At the PBE level, In3PSb2 (P3m1) shows an electronic DOS in a window of about ±0.2 eV centered on the Fermi energy of 0.061 states/eV per atom.

At the PBEsol level, Ta3Mo3N4(110) surface (P4mm) (t_film = 4.3 Å) shows an electronic DOS in a window of about ±0.2 eV centered on the Fermi energy of 0.876 states/eV per atom.